Within r²SCAN+rVV10, a free-standing (001) slab of polar orthorhombic (Pca21) ZrO2 with 6 cation layers (polar direction [001], 1×2 periodicity, 2 each of OH⁻/H⁺ adsorbed on the positive/negative surface, 2 Zr-site Ga and 1 V_O, all per 53 Å² cell, dopants in the film's center) (remark: not checked against measurements; the doped film is only metastable; includes a rearrangement of a face; sensitive to the arrangement of H; its sign can depend on which middle layer the dopants took) is found to have a change in vacuum-level offset upon doping (positive-polarization face minus negative-polarization face) of -0.84 eV.
Co(CO)3(NO) adsorbed on TiN(111), with a full layer of NH in the places of the next N (coverage 1.08 per nm², intact) was studied in r²SCAN+rVV10 (remark: an idealized termination), where its adsorbate net charge from Bader analysis equals -0.24 e and its change in surface work function due to the adsorbate equals 0.98 eV.
An N atom (bonded to 2 C and Zr) of intact adsorbed ZrCp(NMe2)3 on Al(111) (clean surface) (coverage = 0.91/nm2) was studied in RPBE ΔSCF on r²SCAN+rVV10 geometries (remark: its lab check passed, but had no case like this; partly dissociated, with a bond stretched by over 18%; the hole is probably overscreened in this small cell; a charge-transfer final state, so the main line may lie higher), where its binding energy of the N 1s photoemission line (zero at the Fermi level, calibrated using one measured line) equals 398.30 eV.
Within r²SCAN+rVV10 with HSE06 band edges, interstitial Co in GaAlSb2 (P-4m2) (an ordered alloy) (remark: a lower state may be missing; spin-orbit coupling matters here, and is left out; less sure for a partly filled d or f shell) is found to have a (0/+) defect level above the top of the valence band of 0.99 eV and a (0/+) defect level below the bottom of the conduction band of 0.10 eV.
Within HSE06-D3//r²SCAN+rVV10, EtSH adsorbed on hydroxylated tetragonal SrTiO3(001), SrO-ended, with 3.3 OH that bridge two Sr and 3.3 lattice OH per nm² (coverage 0.83 per nm², reacted: split into C2H5S (on Sr) and H (on O), 1 S-H bond opened) (remark: not checked against measurements; the real surface's reconstruction is left out; the surface is metastable, as it has a lower form; other products may be lower) is found to have a ΔE_ads, reactive, from the gas phase (exothermic < 0) of -1.45 eV.
The Zn_Al-H_i associate in corundum (alumina) (charge -1, spin 1/2, about C3 symmetry, nucleus: H with 1 Zn at 1.77 Å and 1 Al at 1.95 Å, part of the defect and with the most spin) was studied in DD-PBE0 on HSE06 geometries (remark: this charge is never the stable one), where its ¹H isotropic hyperfine coupling constant equals 1388 MHz, its ¹H anisotropic hyperfine constant b (A∥ = a + 2b) equals 6.28 MHz and its Voronoi atomic spin population ρ equals 0.645 electrons.
the gas-phase dissociative ionization e⁻ + InBr3(OMe2) → InBr2(OMe2) + Br⁺ + 2 e⁻ was studied in CCSD(T)//ωB97X-D3(BJ) (remark: not checked against measurements), where its thermodynamic energy threshold E_thr at 0 K equals 15.12 eV.
Within HSE06 on r²SCAN+rVV10 geometries, polar orthorhombic (Pca21) Hf0.5Zr0.5O2 with C on 1.56% of the anion sites and compensating vacancies on 1.56% of the O sites (stress-free, one Hf16Zr16CO62 SQS, homogeneous ferroelectric reversal along the tetragonal-mediated path) is found to have a computed bandgap energy (at the transition state) of 4.0 eV.